Simulation summary

According to DFT (r2SCAN), MnV<sub>3</sub> in Cmcm, orthorhombic has an unscreened Drude plasma frequency ħω_p of 5.62 eV, a lowest unscreened intraband plasma energy over electric-field directions of 5.40 eV, a lowest plasmon frequency of 10.38 eV, a solar energy absorption of an opaque layer of 38 %, a visible light transmittance of a 10 nm film of 19 % and a hyperbolic window width of 0.00 eV.
At the DFT (r2SCAN) level, CrNi6In in P4/mmm shows an unscreened Drude plasma frequency ħω_p of 3.23 eV, a lowest unscreened intraband plasma energy over electric-field directions of 2.81 eV, a lowest plasmon frequency of 12.39 eV, a plasmonic figure of merit −ε′/ε″ at 633 nm of 0.53, a solar energy absorption of an opaque layer of 32 % and a visible light transmittance of a 10 nm film of 18 %.
According to DFT (r2SCAN), Sc3Ir2Au in P4/mmm has an unscreened Drude plasma frequency ħω_p of 4.94 eV, a lowest unscreened intraband plasma energy over electric-field directions of 4.35 eV, a lowest plasmon frequency of 11.83 eV, a plasmonic figure of merit −ε′/ε″ at 633 nm of 0.57, a solar energy absorption of an opaque layer of 40 % and a visible light transmittance of a 10 nm film of 43 %.
At the DFT (r2SCAN) level, PSSc in P4/nmm, tetragonal shows an unscreened Drude plasma frequency ħω_p of 4.99 eV, a lowest unscreened intraband plasma energy over electric-field directions of 0.49 eV, a lowest plasmon frequency of 1.55 eV, a spectral width of the transmission window above the plasmon of 0.00 eV, a solar energy absorption of an opaque layer of 49 % and a visible light transmittance of a 10 nm film of 32 %.
At the DFT (r2SCAN) level, Ba3SrZn8 in P3m1 shows an unscreened Drude plasma frequency ħω_p of 3.19 eV, a lowest unscreened intraband plasma energy over electric-field directions of 2.96 eV, a lowest plasmon frequency of 10.17 eV, a plasmonic figure of merit −ε′/ε″ at 633 nm of 0.03, a solar energy absorption of an opaque layer of 37 % and a visible light transmittance of a 10 nm film of 22 %.
At the r2SCAN+rVV10 level, Ba<sub>3</sub>S<sub>6</sub>Zr<sub>2</sub> in R-3c, rhombohedral shows an unscreened Drude plasma frequency ħω_p of 1.41 eV, a lowest unscreened intraband plasma energy over electric-field directions of 0.86 eV, a lowest plasmon frequency of 1.65 eV, a spectral width of the transmission window above the plasmon of 1.12 eV, a solar energy absorption of an opaque layer of 74 % and a visible light transmittance of a 10 nm film of 86 %.
According to DFT (r2SCAN), OsB2 in P63/mmc has an unscreened Drude plasma frequency ħω_p of 3.93 eV, a lowest unscreened intraband plasma energy over electric-field directions of 3.17 eV, a lowest plasmon frequency of 7.62 eV, a solar energy absorption of an opaque layer of 51 %, a visible light transmittance of a 10 nm film of 22 % and a hyperbolic window width of 0.00 eV.
According to DFT (r2SCAN), Sc4Ir5Al in P4/mmm has an unscreened Drude plasma frequency ħω_p of 2.54 eV, a lowest unscreened intraband plasma energy over electric-field directions of 1.31 eV, a lowest plasmon frequency of 14.56 eV, a plasmonic figure of merit −ε′/ε″ at 633 nm of 0.30, a solar energy absorption of an opaque layer of 40 % and a visible light transmittance of a 10 nm film of 32 %.
According to DFT (r2SCAN), NbNiPTa in P2<sub>1</sub>/m, monoclinic has an unscreened Drude plasma frequency ħω_p of 3.47 eV, a lowest unscreened intraband plasma energy over electric-field directions of 2.77 eV, a lowest plasmon frequency of 20.63 eV, a solar energy absorption of an opaque layer of 46 %, a visible light transmittance of a 10 nm film of 21 % and a hyperbolic window width of 0.00 eV.
According to DFT (r2SCAN), Bi<sub>2</sub>CSbSc<sub>5</sub> in P4/mmm, tetragonal has an unscreened Drude plasma frequency ħω_p of 2.26 eV, a lowest unscreened intraband plasma energy over electric-field directions of 1.75 eV, a lowest plasmon frequency of 14.88 eV, a solar energy absorption of an opaque layer of 57 %, a visible light transmittance of a 10 nm film of 34 % and a hyperbolic window width of 0.00 eV.
At the DFT (r2SCAN) level, A15 V3As in Pm-3n shows an unscreened Drude plasma frequency ħω_p of 2.40 eV, a solar energy absorption of an opaque layer of 37 %, a visible light transmittance of a 10 nm film of 12 % and an interband ε<sub>2</sub> averaged over 800–2500 nm of 49.
At the DFT (r2SCAN) level, Au<sub>12</sub>InMg<sub>3</sub> in P4/mmm, tetragonal shows an unscreened Drude plasma frequency ħω_p of 7.21 eV, a lowest unscreened intraband plasma energy over electric-field directions of 6.54 eV, a plasmonic figure of merit −ε′/ε″ at 633 nm of 1.4, a solar energy absorption of an opaque layer of 21 %, a visible light transmittance of a 10 nm film of 40 % and a hyperbolic window width of 0.00 eV.